{"formula": "zirconium diphosphide (ZrP2)", "sg": "Pnma", "case": "point defect He_i", "xc": "r²SCAN", "remark": "in a cell of 24 atoms", "binding energy of one added He atom [eV]": -2.81, "volume that one added He atom takes up [Å³]": 6.3}
{"formula": "Y4ScN5", "sg": "I4/m", "case": "interstitial He", "xc": "r²SCAN", "binding energy of one added He atom [eV]": -2.27, "volume that one added He atom takes up [Å³]": 5.1, "change of the cell's net moment with one He atom added [μB]": 0.00}
{"formula": "La2MgO6Ru", "sg": "R-3", "case": "point defect He_i", "xc": "r²SCAN", "binding energy of one added He atom [eV]": -1.96, "volume that one added He atom takes up [Å³]": 7.7, "change of the cell's net moment with one He atom added [μB]": 0.00}
{"formula": "MgMnO6Ti2", "sg": "R3", "case": "point defect He_i", "xc": "r²SCAN", "remark": "in a cell of 20 atoms", "binding energy of one added He atom [eV]": -1.19, "volume that one added He atom takes up [Å³]": 3.0}
{"formula": "GaN3Zr4", "sg": "P63/mmc", "case": "point defect He_i", "xc": "r²SCAN", "binding energy of one added He atom [eV]": -2.30, "volume that one added He atom takes up [Å³]": 6.2, "change of the cell's net moment with one He atom added [μB]": 0.00}
{"formula": "SiO2", "sg": "I-42d", "case": "interstitial He", "xc": "r²SCAN", "binding energy of one added He atom [eV]": -0.13, "volume that one added He atom takes up [Å³]": 9.1, "change of the cell's net moment with one He atom added [μB]": 0.00}
{"formula": "Hf3N", "sg": "R-3c", "case": "point defect He_i", "xc": "r²SCAN", "remark": "in a cell of 16 atoms", "binding energy of one added He atom [eV]": -2.76, "volume that one added He atom takes up [Å³]": 5.0}
{"formula": "GeN2Zr3", "sg": "P63/mmc", "case": "point defect He_i", "xc": "r²SCAN", "binding energy of one added He atom [eV]": -2.95, "volume that one added He atom takes up [Å³]": 6.2, "change of the cell's net moment with one He atom added [μB]": 0.00}
{"formula": "orthorhombic perovskite PZO", "sg": "Pbam", "case": "point defect He_i", "xc": "r²SCAN", "binding energy of one added He atom [eV]": -1.12, "volume that one added He atom takes up [Å³]": 7.7, "change of the cell's net moment with one He atom added [μB]": 0.00}
{"formula": "Hf4Co2Cd5", "sg": "P2/m", "case": "interstitial He", "xc": "r²SCAN", "binding energy of one added He atom [eV]": -1.36, "volume that one added He atom takes up [Å³]": 5.9, "change of the cell's net moment with one He atom added [μB]": 0.00}
{"formula": "GeSi3Ti2", "sg": "Pmmn", "case": "point defect He_i", "xc": "r²SCAN", "binding energy of one added He atom [eV]": -3.84, "volume that one added He atom takes up [Å³]": 14.6, "change of the cell's net moment with one He atom added [μB]": 0.00}
{"formula": "CTaV3", "sg": "Pnma", "case": "point defect He_i", "xc": "r²SCAN", "binding energy of one added He atom [eV]": -3.69, "volume that one added He atom takes up [Å³]": 4.7, "change of the cell's net moment with one He atom added [μB]": 0.00}
{"formula": "Pt7Sc3Si4", "sg": "C2/m", "case": "point defect He_i", "xc": "r²SCAN", "remark": "in a cell of 28 atoms", "binding energy of one added He atom [eV]": -2.05, "volume that one added He atom takes up [Å³]": 6.5}
{"formula": "NiIr3Si2", "sg": "P-4m2", "case": "interstitial He", "xc": "r²SCAN", "remark": "in a cell of 12 atoms", "binding energy of one added He atom [eV]": -2.39, "volume that one added He atom takes up [Å³]": 3.6}
{"formula": "hexagonal molybdenum phosphide", "case": "point defect He_i", "xc": "r²SCAN", "binding energy of one added He atom [eV]": -4.47, "volume that one added He atom takes up [Å³]": 6.7, "change of the cell's net moment with one He atom added [μB]": 0.00}
{"formula": "C3Hf2V2", "sg": "C2/m", "case": "point defect He_i", "xc": "r²SCAN", "binding energy of one added He atom [eV]": -2.77, "volume that one added He atom takes up [Å³]": 4.8, "change of the cell's net moment with one He atom added [μB]": 0.00}
{"formula": "Sc3GaN", "sg": "Pm-3m", "case": "interstitial He", "xc": "r²SCAN", "binding energy of one added He atom [eV]": -2.70, "volume that one added He atom takes up [Å³]": 6.0, "change of the cell's net moment with one He atom added [μB]": 0.00}
{"formula": "C2GaTa4", "sg": "Cmcm", "case": "point defect He_i", "xc": "r²SCAN", "binding energy of one added He atom [eV]": -4.16, "volume that one added He atom takes up [Å³]": 7.7, "change of the cell's net moment with one He atom added [μB]": 0.00}
{"formula": "SiTa2V3", "sg": "P63/mmc", "case": "point defect He_i", "xc": "r²SCAN", "binding energy of one added He atom [eV]": -3.45, "volume that one added He atom takes up [Å³]": 5.6, "change of the cell's net moment with one He atom added [μB]": 0.00}
{"formula": "C2Ta2Ti", "sg": "C2/c", "case": "point defect He_i", "xc": "r²SCAN", "binding energy of one added He atom [eV]": -3.14, "volume that one added He atom takes up [Å³]": 5.2, "change of the cell's net moment with one He atom added [μB]": 0.00}
{"formula": "inverse spinel MgGa2O4", "sg": "Imma", "case": "interstitial He", "xc": "r²SCAN", "remark": "in a cell of 14 atoms", "binding energy of one added He atom [eV]": -1.57, "volume that one added He atom takes up [Å³]": 3.2}
{"formula": "Co7Ga3", "sg": "C2/m", "case": "interstitial He", "xc": "r²SCAN", "binding energy of one added He atom [eV]": -4.59, "volume that one added He atom takes up [Å³]": 9.1, "change of the cell's net moment with one He atom added [μB]": 0.22}
{"formula": "C5NbZr5", "sg": "C2/m", "case": "point defect He_i", "xc": "r²SCAN", "binding energy of one added He atom [eV]": -2.64, "volume that one added He atom takes up [Å³]": 3.0, "change of the cell's net moment with one He atom added [μB]": 0.00}
{"formula": "Nb2C", "sg": "P-3m1", "case": "interstitial He", "xc": "r²SCAN", "binding energy of one added He atom [eV]": -3.27, "volume that one added He atom takes up [Å³]": 4.5, "change of the cell's net moment with one He atom added [μB]": 0.00}
{"formula": "Hf7As4", "sg": "C2/m", "case": "interstitial He", "xc": "r²SCAN", "binding energy of one added He atom [eV]": -1.81, "volume that one added He atom takes up [Å³]": 4.6, "change of the cell's net moment with one He atom added [μB]": -1.1}
{"formula": "Fe2Si3Y3", "sg": "Cmcm", "case": "point defect He_i", "xc": "r²SCAN", "remark": "in a cell of 32 atoms", "binding energy of one added He atom [eV]": -1.25, "volume that one added He atom takes up [Å³]": 3.8}
{"formula": "AlBa4Si3", "sg": "Pmm2", "case": "point defect He_i", "xc": "r²SCAN", "binding energy of one added He atom [eV]": -0.39, "volume that one added He atom takes up [Å³]": 7.1, "change of the cell's net moment with one He atom added [μB]": -2.02}
{"formula": "Mg3MnTe4", "sg": "P-4m2", "case": "point defect He_i", "xc": "r²SCAN", "binding energy of one added He atom [eV]": -0.35, "volume that one added He atom takes up [Å³]": 3.8, "change of the cell's net moment with one He atom added [μB]": 0.00}
{"formula": "MnP-type CrP", "sg": "Pnma", "case": "interstitial He", "xc": "GGA-PBEsol", "binding energy of one added He atom [eV]": -4.33, "volume that one added He atom takes up [Å³]": 7.0, "change of the cell's net moment with one He atom added [μB]": 0.00}
{"formula": "ZrCuSiAs-type AsLaMnO", "case": "point defect He_i", "xc": "r²SCAN", "binding energy of one added He atom [eV]": -1.42, "volume that one added He atom takes up [Å³]": 10.0, "change of the cell's net moment with one He atom added [μB]": 0.00}
{"formula": "CGaV2", "sg": "P63/mmc", "case": "point defect He_i", "xc": "r²SCAN", "binding energy of one added He atom [eV]": -3.80, "volume that one added He atom takes up [Å³]": 9.1, "change of the cell's net moment with one He atom added [μB]": 0.70}
{"formula": "scandium monoxide (ScO)", "sg": "Pmmn", "case": "point defect He_i", "xc": "r²SCAN", "binding energy of one added He atom [eV]": -1.10, "volume that one added He atom takes up [Å³]": 2.7, "change of the cell's net moment with one He atom added [μB]": 0.00}